Calculations on an O atom (of a hydroxyl; neighbours Zn at 1.98 Å (which has 4 O), In at 2.10 Å (5 O); H at 0.973 Å; 0.97 Å from the defect) at interstitial H (charge +1; as a hydroxyl; nearest metals Zn at 2.4 Å, In at 2.6 Å, In at 2.7 Å, In at 2.8 Å and In at 3.4 Å) in a-InGaZnO (In:Ga:Zn = 3:1:1) (1 eV broadening, energy scale calibrated to ZnO's measured peak) with r2SCAN with half a core hole (remark: such values missed their lab check; a learned potential made the glass) yield an onset of the O K-edge absorption (where the cross-section reaches 0.25 Mb) of 533.72 eV, a centroid of the O K-edge absorption (over 528 to 548 eV) of 539.99 eV and a peak energy of the O K-edge absorption (the only peak) of 538.0 eV.
With harmonic transition-state theory on optB88-vdW//rev-vdW-DF2, we obtain for the reaction SiBr2* → SiBr* + Br* on Si-terminated ZrSi2(021) (axes c < a < b) (remark: the same calculation in rev-vdW-DF2 missed its lab check on barriers) a log10 of the forward rate constant in s⁻¹ (200 °C) of 10.4, a log10 of the forward rate constant in s⁻¹ (300 °C) of 10.8, a log10 of the forward rate constant in s⁻¹ (400 °C) of 11.0, a log10 of the backward rate constant in s⁻¹ (300 °C, per site at unit coverages) of 3.2 and a log10 of the reaction probability per collision from the gas (300 °C) of 0.0.
With PBE0-D3(BJ)/SMD//B3LYP-D4, we obtain for the aqueous oxidation of the Si-Si bond of SiH(NH2)2-SiH3 (a cluster model of silicon-rich nitride) by HO2⁻ (3 further explicit waters, etchant at 1 mol/L, multistep oxidation) (remark: this method missed its lab check) a Gibbs energy of the reactant complex relative to the separated reactants (25 °C) of 11.4 kJ/mol, a Gibbs energy of the first transition state relative to the separated reactants (Si-O forms, 25 °C) of 30.5 kJ/mol, a Gibbs energy of the intermediate relative to the separated reactants (adduct, 25 °C) of 6.8 kJ/mol, a Gibbs energy of the second transition state relative to the separated reactants (Si-O forms, Si-Si breaks and O-O breaks, 25 °C) of 23.6 kJ/mol and a Gibbs energy of the product complex relative to the separated reactants (25 °C) of -530.6 kJ/mol.
With PBE0-D3(BJ)//ωB97X-D3(BJ), we obtain for the gas-phase protolysis TiH2CpCl + H2 → TiH3Cp + HCl (remark: the same calculation in ωB97M-V missed its lab check on transition metals' reaction enthalpies) a reaction enthalpy at 298 K of 205.8 kJ/mol.
With optB88-vdW on rev-vdW-DF2 geometries, we obtain for an ordered monolayer of the phosphonic acid C12H24F3O3P (R-PO(OH)2 → RPO3H* + ½ H2, R = 12,12,12-trifluorododecyl) on pristine Au(111) (3.92 molecules per nm², 2 per cell) (remark: this kind of calculation missed its lab check; such changes were mostly too negative; noisy by about 0.05 eV; without the herringbone reconstruction) a change in work function on coating of 0.53 eV.
With r2SCAN+rVV10, we obtain for MoS2 in P63/mmc, hexagonal (2H polytype, in shear on (10-10) along [-12-10], other stresses relaxed) (remark: past the first instability in r2SCAN+rVV10) a shortest Mo-S distance (among the unstrained crystal's neighbours, at the highest stress) of 2.33 Å and a longest Mo-S distance (among the unstrained crystal's neighbours, at the highest stress) of 2.48 Å.
With DFT-HSE06, we obtain for a N–P defect pair (N_P–P_In) in ZB InP (charge +1, spin 1/2, about C3v symmetry, nucleus: In with 1 N at 2.21 Å and 3 P at 2.56 to 2.58 Å, 2.21 Å from the atom with the most spin, mean of 3 alike) (remark: this charge is never the stable one; the isotropic part lacks core polarization) a principal ¹¹⁵In hyperfine value (smallest in size) of -159 MHz, a principal ¹¹⁵In hyperfine value (middle in size) of -164 MHz and a principal ¹¹⁵In hyperfine value (largest in size) of -174 MHz.
With DFT-r2SCAN, we obtain for an extra K atom in amorphous Ni50Ta50 (relaxed from the largest voids, mean over sites) (remark: this method missed its lab check; a learned potential made the glass; single hops understate the barrier to diffusion) a barrier of the easiest single hop of 1.32 eV.
With DD-r2SCAN, we obtain for a Ga–Fe defect pair (Ga_Si–Fe_i) in c-Si (net spin 4 μB at charge +1 and 3 μB at charge 0) (remark: the carrier changes its orbital on the way; from an extrapolated curve; such barriers missed their lab check, and real ones can be far lower) a classical capture barrier from the configuration-coordinate curves (electron capture at charge +1) of 2.04 eV and a classical capture barrier from the configuration-coordinate curves (hole capture at charge 0) of 0.05 eV.
With HISS, we obtain for an O vacancy with added 2 H near the interface of SiO2 on Si0.75Ge0.25(110) strained to Si (0.3 Å into the amorphous SiO2 from interface 1) (remark: one site in one model; not checked against measurements) a binding energy (positive if bound) relative to 2 free H atoms (charge 0 before and after) of 5.24 eV, a binding energy (positive if bound) relative to 2 free H atoms (Fermi level at the VBM of Si0.75Ge0.25) of 5.24 eV, a binding energy (positive if bound) relative to 2 free H atoms (Fermi level at mid-gap of Si0.75Ge0.25) of 5.24 eV and a binding energy (positive if bound) relative to 2 free H atoms (Fermi level at the CBM of Si0.75Ge0.25) of 5.24 eV.
Calculations on H* on Mo(321) at an acac* precoverage of 2.4 nm⁻² (1.67 nm² cell, acac: acetylacetonate) with optB88-vdW//rev-vdW-DF2 (remark: the same calculation in rev-vdW-DF2 missed its lab check on clean surfaces; the clean surface's cell may differ in width) yield a change in adsorption energy from the clean surface (positive if weaker) of 0.02 eV.
With DFT-HSE06, we obtain for Co replacing La in hexagonal La2O3 in P-3m1, trigonal (charge -1, spin 3/2, about C3v symmetry, nucleus: Co with 4 O at 2.00 to 2.08 Å, part of the defect and with the most spin) (remark: transition-metal guests' couplings missed their lab check; the orbital term is left out, and may be large) an isotropic ⁵⁹Co hyperfine coupling a of -117 MHz and an axial ⁵⁹Co hyperfine coupling b (A∥ = a + 2b) of -44.3 MHz.
Calculations on CHNH2(ads) → NH2(ads) + CH(ads) on Mo5Si3(110) with Si termination with r2SCAN+rVV10//rev-vdW-DF2 (remark: not checked against measurements) yield a reaction energy (each species adsorbed separately) of -1.10 eV.
Calculations on Ti substituting for Sc at the coincidence interface of Al3Sc(111) with Ti-terminated TiN(111) (one solute atom per 0.87 nm², matched at 1:4 surface cells, rotated by 0°, TiN strained by -3.4% and -3.4%) with DFT-PBEsol (remark: the same calculation in r2SCAN missed its lab check; an idealized interface, with no sites tried inside the TiN; the conductor would break within itself first) yield a Rice-Wang change in the work of separation per solute atom (negative if embrittling) (solute on the TiN fracture surface) of 3.33 eV.
With DFT-HSE06, we obtain for Co replacing Ba in rhombohedral TiBaO3 in R3m, rhombohedral (remark: a further charge may be stable; this method missed its lab check) a highest stable charge of 3 e and a lowest stable charge of -1 e.
With DD-r2SCAN, we obtain for a Se–H defect pair (Se_As–H_i) in zinc-blende GaAs in F-43m, cubic (net spin 0 μB at charge +2 and 1 μB at charge +1, in a metastable form at charge +1) (remark: one charge is never the lowest (negative U); the pair isn't bound at some charges) a transition level above valence band (+2/+1) of 0.91 eV and a transition level below conduction band (+2/+1) of 0.44 eV.
With PBEsol ΔSCF on r2SCAN+rVV10 geometries, we obtain for a C atom (in C2H5; bonded to 2 H and C, and to Si of the surface) of reacted ZnEt2 (split into C2H5Zn (on C and Si) and C2H5 (on Si)) on bare 4H-SiC(11-20) (coverage 0.93 per nm²) (remark: its lab check passed, but had no case like this; other products may be lower) a core-level C 1s binding energy (from the vacuum level of the adsorbate-free surface, calibrated to one measured line) of 289.09 eV and a core-level C 1s binding-energy shift (relative to the substrate's own line) of 0.99 eV.
With ωB97M-V/SMD//B3LYP-D4 with no outer waters, we obtain for aqueous [V(C3H2O4)(H2O)4]⁺ (octahedral, triplet, ligand bound by 2 carboxyl O; ligand, in any protonation state: malonate) a lowest Wiberg bond order from V to the ligand's carboxyl O of 0.53, a highest Wiberg bond order from V to the ligand's carboxyl O of 0.57, a lowest Wiberg bond order from V to water of 0.31 and a highest Wiberg bond order from V to water of 0.34.
With HSE06 on r2SCAN geometries, we obtain for an O atom (bonded to 2 In and 2 Zn; 3.69 Å from the defect) at interstitial H (charge -1; as H on metal; nearest metals In at 1.7 Å, Zn at 1.8 Å, In at 2.1 Å, In at 3.3 Å and In at 3.4 Å) in amorphous In-Zn-O with In:Zn = 2:1 (remark: such values missed their lab check; a learned potential made the glass; usually not the lowest form at this charge) a quadrupole coupling C_Q of ¹⁷O of 2.19 MHz.
With DFT-HSE06, we obtain for interstitial Na in Bi3SbTe6 in R-3m, rhombohedral (an ordered alloy, with the pure elements as reservoirs) (remark: a lower state may be missing; not checked against measurements) a formation energy with Fermi level in mid gap of -1.04 eV, a most stable charge with Fermi level in mid gap of 1 e and a formation energy with Fermi level at valence band top (charge +1) of -1.40 eV.
Calculations on the third transition state in the aqueous cleavage of the Zn-O bond of Zn(OH)(H2O)2-OSn(OH)3 (a cluster model of an oxide of In, Ga, Zn or Sn, such as IGZO or ITO) by H2O2 (keeping its O-O bond) (3 further explicit waters, etchant at 1 mol/L, a path on which the metal first binds the new group; at this point: Zn-O breaks) with B3LYP-D4/C-PCM yield a Zn-O distance (bond to the leaving group) of 2.739 Å and a magnitude of the imaginary frequency of 59 cm-1.
Calculations on interstitial K in stibnite Sb2S3 in Pnma with r2SCAN+rVV10 with HSE06 band edges (remark: the carriers may be the host's own; a lower state may be missing; a further charge may be stable) yield an only stable charge of 1 e.
Calculations on a Ga atom (bonded to 4 O at 1.77 to 1.89 Å) in amorphous In-Ga oxide (In:Ga = 2:1) (defect-free, quenched sample 4) with DFT-r2SCAN (remark: such values missed their lab check; a learned potential made the glass) yield a quadrupole coupling C_Q of ⁷¹Ga of 23.9 MHz and a field-gradient asymmetry η of 0.70.
Calculations on an O atom (bonded to 1 Ga and 3 Zn at 1.86 to 2.11 Å) in amorphous Ga-Zn oxide (Ga:Zn = 1:1) (defect-free, quenched sample 6) with DFT-r2SCAN (remark: such values missed their lab check; a learned potential made the glass) yield a quadrupole coupling C_Q of ¹⁷O of -2.85 MHz and a field-gradient asymmetry η of 0.71.